{"compound": "trigonal lanthanum dioxymonocyanamide", "space_group": "P3̄m1", "system": "holes", "method": "HSE06 with spin–orbit coupling", "Seebeck coefficient at 900 K (doping 1e+18 per cm³) [μV/K]": 872, "Seebeck coefficient at 900 K (doping 1e+19 per cm³) [μV/K]": 673, "Seebeck coefficient at 900 K (doping 1e+20 per cm³) [μV/K]": 475, "Seebeck coefficient at 900 K (doping 1e+21 per cm³) [μV/K]": 275}
{"compound": "pyrite-type cadmium peroxide", "system": "electrons as charge carriers", "method": "r2SCAN with spin–orbit coupling", "Seebeck coefficient at 900 K (doping 1e+18 per cm³) [μV/K]": -794, "Seebeck coefficient at 900 K (doping 1e+19 per cm³) [μV/K]": -595, "Seebeck coefficient at 900 K (doping 1e+20 per cm³) [μV/K]": -396, "Seebeck coefficient at 900 K (doping 1e+21 per cm³) [μV/K]": -194}
{"compound": "trigonal lithium hexahydroxoplatinate(IV)", "space_group": "P3̄", "system": "electrons as charge carriers", "method": "r2SCAN with spin–orbit coupling", "Seebeck coefficient at 900 K (doping 1e+18 per cm³) [μV/K]": -808, "Seebeck coefficient at 900 K (doping 1e+19 per cm³) [μV/K]": -610, "Seebeck coefficient at 900 K (doping 1e+20 per cm³) [μV/K]": -412, "Seebeck coefficient at 900 K (doping 1e+21 per cm³) [μV/K]": -221}
{"compound": "rhombohedral RbErO₂", "space_group": "R3̄m", "system": "holes", "method": "DFT-HSE06", "Seebeck coefficient at 900 K (doping 1e+18 per cm³) [μV/K]": 885, "Seebeck coefficient at 900 K (doping 1e+19 per cm³) [μV/K]": 687, "Seebeck coefficient at 900 K (doping 1e+20 per cm³) [μV/K]": 489, "Seebeck coefficient at 900 K (doping 1e+21 per cm³) [μV/K]": 292}
{"compound": "triclinic Bi₂O₂(SO₃)", "space_group": "P1", "system": "electrons as charge carriers", "method": "HSE06 with spin–orbit coupling", "Seebeck coefficient at 900 K (doping 1e+18 per cm³) [μV/K]": -633, "Seebeck coefficient at 900 K (doping 1e+19 per cm³) [μV/K]": -436, "Seebeck coefficient at 900 K (doping 1e+20 per cm³) [μV/K]": -246, "Seebeck coefficient at 900 K (doping 1e+21 per cm³) [μV/K]": -101}
{"compound": "Bi3NbO7", "space_group": "C2221", "system": "electrons", "method": "r2SCAN with spin–orbit coupling", "Seebeck coefficient at 900 K (doping 1e+18 per cm³) [μV/K]": -725, "Seebeck coefficient at 900 K (doping 1e+19 per cm³) [μV/K]": -527, "Seebeck coefficient at 900 K (doping 1e+20 per cm³) [μV/K]": -333, "Seebeck coefficient at 900 K (doping 1e+21 per cm³) [μV/K]": -157}
{"compound": "monoclinic BaTi(AsO₄)₂", "space_group": "C2/m", "system": "holes", "method": "r2SCAN with spin–orbit coupling", "Seebeck coefficient at 900 K (doping 1e+18 per cm³) [μV/K]": 808, "Seebeck coefficient at 900 K (doping 1e+19 per cm³) [μV/K]": 610, "Seebeck coefficient at 900 K (doping 1e+20 per cm³) [μV/K]": 412, "Seebeck coefficient at 900 K (doping 1e+21 per cm³) [μV/K]": 215}
{"compound": "orthorhombic KY₂CuS₄", "space_group": "Cmcm", "system": "electrons as charge carriers", "method": "r2SCAN with spin–orbit coupling", "Seebeck coefficient at 900 K (doping 1e+18 per cm³) [μV/K]": -623, "Seebeck coefficient at 900 K (doping 1e+19 per cm³) [μV/K]": -434, "Seebeck coefficient at 900 K (doping 1e+20 per cm³) [μV/K]": -240, "Seebeck coefficient at 900 K (doping 1e+21 per cm³) [μV/K]": -71}